First-principles data

r²SCAN+SOC gives tetragonal ordered Hf<sub>0.5</sub>Zr<sub>0.5</sub>TaGe [I4mm] a density of states N(E) averaged over approximately E<sub>F</sub> ± 0.2 eV of 0.412 states/eV per atom.

rev-vdW-DF2 gives tetragonal Ag<sub>2</sub>PdY<sub>3</sub> [P4/mmm] (under an applied pressure of 1.5 GPa) a density of states N(E) averaged over approximately E<sub>F</sub> ± 0.2 eV of 0.726 states/eV per atom.

r²SCAN+SOC gives rhombohedral Lu<sub>2</sub>AsBi [R-3m] (+1.2% (0001) biaxial strain) a density of states N(E) averaged over approximately E<sub>F</sub> ± 0.2 eV of 0.146 states/eV per atom, a strain-induced change in total energy of 2.940 meV atom⁻¹ and an average in-plane stress (tensile positive) of 1.492 GPa.

r²SCAN+rVV10 gives trigonal VZrS<sub>3</sub>Se [P3m1] a density of states N(E) averaged over approximately E<sub>F</sub> ± 0.2 eV of 0.255 states/eV per atom, a spin polarization P close to the Fermi level of 85.82 % and a largest on-site spin moment of 1.310 μB.

r²SCAN+rVV10 gives tetragonal GaPd<sub>5</sub>Y [P4/mmm] (with the lattice vectors of YPd<sub>5</sub>Si) a density of states N(E) averaged over approximately E<sub>F</sub> ± 0.2 eV of 0.324 states/eV per atom.

r²SCAN+rVV10 gives Sc3NiCu2 [Cmmm] (+1.5% biaxial strain in the (001) plane) a density of states N(E) averaged over approximately E<sub>F</sub> ± 0.2 eV of 0.644 states/eV per atom, a strain-induced change in total energy of 3.356 meV atom⁻¹ and an average in-plane stress (tensile positive) of 2.201 GPa.

r2SCAN predicts that C11b AlCr<sub>2</sub> (+2% axial strain along [100] at fixed cross-section) has a density of states N(E) averaged over approximately E<sub>F</sub> ± 0.2 eV of 0.796 states/eV per atom, a Fermi-surface average of v<sub>F</sub> of 2.939 10⁵ m/s, a strain-induced change in total energy of 5.545 meV atom⁻¹ and a uniaxial normal stress (compression negative) of 6.992 GPa.

HSE06 predicts that tetragonal CuNi [I4<sub>1</sub>/amd] (with the lattice vectors of AuCu) has a density of states N(E) averaged over approximately E<sub>F</sub> ± 0.2 eV of 0.310 states/eV per atom, a spin polarization P close to the Fermi level of -18.72 % and a largest on-site spin moment of 1.057 μB.

HISS predicts that A15 V3Ge [Pm-3n] (+2.4% uniaxial strain along [110]) has a density of states N(E) averaged over approximately E<sub>F</sub> ± 0.2 eV of 0.588 states/eV per atom, a strain-induced change in total energy of 0.559 meV atom⁻¹ and a uniaxial normal stress (compression negative) of 2.028 GPa.

HSEsol predicts that cubic InSr<sub>3</sub>O [Pm-3m] has a density of states N(E) averaged over approximately E<sub>F</sub> ± 0.2 eV of 0.434 states/eV per atom.

AM05 gives hexagonal Zn<sub>6</sub>ZrSc [P-6m2] a density of states N(E) averaged over approximately E<sub>F</sub> ± 0.2 eV of 0.393 states/eV per atom.

PBEsol predicts that tetragonal PdMoW<sub>2</sub> [P4/mmm] has a density of states N(E) averaged over approximately E<sub>F</sub> ± 0.2 eV of 0.893 states/eV per atom, a Fermi-surface average of v<sub>F</sub> of 3.835 10⁵ m/s, a direction-averaged Drude plasma frequency of 5.556 eV, an in-plane Drude plasma frequency of 5.340 eV, a free-carrier plasma energy in the c direction of 5.965 eV and a product of resistivity and electron mean free path, averaged over directions of 8.158 10⁻¹⁶ Ω m².

r²SCAN+rVV10 predicts that cubic InNiRhZr [F-43m] has a density of states N(E) averaged over approximately E<sub>F</sub> ± 0.2 eV of 0.711 states/eV per atom and a Fermi-surface average of v<sub>F</sub> of 3.976 10⁵ m/s.

TPSS gives tetragonal ordered Sn<sub>0.25</sub>Ge<sub>0.75</sub> [P-4m2] a density of states N(E) averaged over approximately E<sub>F</sub> ± 0.2 eV of 0.052 states/eV per atom.

HSE06 predicts that W3NbC2N2 [Pmm2] (on the lattice of Ta3NbC2N2) has a density of states N(E) averaged over approximately E<sub>F</sub> ± 0.2 eV of 0.250 states/eV per atom.

PBEsol gives monoclinic Al<sub>4</sub>MoTi<sub>3</sub> [C2] a density of states N(E) averaged over approximately E<sub>F</sub> ± 0.2 eV of 0.853 states/eV per atom.